| crystal | space group | case | method | remark | specific surface energy [J/m2] |
|---|---|---|---|---|---|
| Sr-Ca-Au-Zn compound SrCaAu$_{2}$Zn$_{2}$ | P$\bar{3}$m1, no. 164 | (11$\bar{2}$0) surface plane, d$_{slab}$ = 6.8 Å | r2SCAN | - | 0.92 |
| lanthanum bismuth selenide (La$_{3}$BiSe$_{2}$) | P$\bar{3}$m1, no. 164 | (10$\bar{1}$0) surface plane, d$_{slab}$ = 15.2 Å | rev-vdW-DF2 | doubtful: it includes the strain energy of another functional's geometry | 1.11 |
| ordered Cs$_{0.2}$Rb$_{0.8}$I | R$\bar{3}$m, no. 166 | (11$\bar{2}$0) surface plane, d$_{slab}$ = 10.4 Å | LDA | doubtful: it includes the strain energy of another functional's geometry | 0.21 |
| Ba-Cu-Ga compound BaCu$_{2}$Ga$_{5}$ | Immm, no. 71 | (010) surface plane, d$_{slab}$ = 17.7 Å | r2SCAN | - | 0.92 |
| barium copper gallium sulfide (BaCu$_{2}$GaS$_{4}$) | I$\bar{4}$2m, no. 121 | (100) surface plane, d$_{slab}$ = 15.8 Å | PET-OMAD-S (machine-learned potential) | doubtful: the cell's symmetry or starting geometry may have kept it from a lower structure | 0.36 |
| Mn$_{6}$Ge$_{2}$P | P$\bar{6}$2m, no. 189 | (10$\bar{1}$0) surface plane, d$_{slab}$ = 16.4 Å | MACE-MPA-0 (machine-learned potential) | - | 1.63 |
| chromium nitride (CrN) | I4/m, no. 87 | (100) surface plane, d$_{slab}$ = 11.2 Å | PBEsol | - | 1.51 |
| Ti3Nb2Al2 | R-3m | (0001) surface, 6.7 Å film | HSE06 | doubtful: it includes the strain energy of another functional's geometry | 2.43 |
| Ca-Mg-In compound CaMgIn | P$\bar{6}$2m, no. 189 | (10$\bar{1}$0) surface plane, d$_{slab}$ = 13.8 Å | PET-OMAD-S (machine-learned potential) | - | 0.80 |
| Mo-Co-Al compound MoCo$_{2}$Al | Fm$\bar{3}$m, no. 225 | (110) surface plane, d$_{slab}$ = 4.1 Å | EAM (force field) | - | 1.58 |
| HfNbCSn | P$\bar{3}$m1, no. 164 | (11$\bar{2}$0) surface plane, d$_{slab}$ = 6.5 Å | PBEsol | - | 2.32 |
| La$_{6}$CN$_{2}$ | P$\bar{1}$, no. 2 | (110) surface plane, d$_{slab}$ = 9.2 Å | r2SCAN | doubtful: it includes the strain energy of another functional's geometry | 0.76 |
| Co-Ga-Al compound CoGa$_{2}$Al$_{6}$ | P$\bar{6}$2m, no. 189 | (10$\bar{1}$0) surface plane, d$_{slab}$ = 5.9 Å | r2SCAN | - | 0.97 |
| Rh-Pt compound Rh$_{7}$Pt$_{2}$ | P$\bar{3}$1m, no. 162 | (0001) surface plane, d$_{slab}$ = 13.2 Å | r2SCAN | - | 2.37 |
| Cr-Pd-Au compound CrPd$_{2}$Au$_{6}$ | C2/m, no. 12 | (010) surface plane, d$_{slab}$ = 7.9 Å | WC | not the ground state; doubtful: it includes the strain energy of another functional's geometry | 1.66 |
| sodium copper chromium telluride (Na$_{2}$Cu$_{2}$CrTe$_{4}$) | C2/m, no. 12 | (010) surface plane, d$_{slab}$ = 4.0 Å | HSE06 | doubtful: it includes the strain energy of another functional's geometry | 0.30 |
| palladium germanide (Pd$_{2}$Ge) | I4/mmm, no. 139 | (100) surface plane, d$_{slab}$ = 13.9 Å | r²SCAN+rVV10 | - | 1.44 |
| Co-Fe compound CoFe | Pm$\bar{3}$m, no. 221 | (110) surface plane, d$_{slab}$ = 9.9 Å | HSE06 | doubtful: it includes the strain energy of another functional's geometry | 2.68 |
| barium cobalt silicide (BaCo$_{2}$Si$_{2}$) | I4/mmm, no. 139 | (100) surface plane, d$_{slab}$ = 7.8 Å | HSE06 | doubtful: it includes the strain energy of another functional's geometry | 1.47 |
| InBiO2 | P63/mmc | (10-10) surface, 5.8 Å film | HSE06 | doubtful: it includes the strain energy of another functional's geometry | 0.58 |
| ordered Hf$_{1.5}$Zr$_{0.5}$Pd | P4mm, no. 99 | (110) surface plane, d$_{slab}$ = 4.6 Å | optB88-vdW | doubtful: it includes the strain energy of another functional's geometry | 2.03 |
| HgInPSe | R3m, no. 160 | (11$\bar{2}$0) surface plane, d$_{slab}$ = 8.4 Å | HSE06 | - | 0.38 |
| Zr$_{6}$C$_{5}$O | C2/m, no. 12 | (010) surface plane, d$_{slab}$ = 4.9 Å | r2SCAN | - | 3.96 |
| hafnium chromium nitride (Hf$_{2}$CrN$_{3}$) | Immm, no. 71 | (001) surface plane, d$_{slab}$ = 4.6 Å | HSEsol | doubtful: it includes the strain energy of another functional's geometry | 3.40 |